Simulation summary

r2SCAN+rVV10 run on 2H-MoTe2 in P63/mmc, La on Mo's site (remark: this charge state isn't settled) finished: Bader charge of the La atom in charge state 0 = 1.41 e, Bader charge of the La atom in charge state -1 = 1.39 e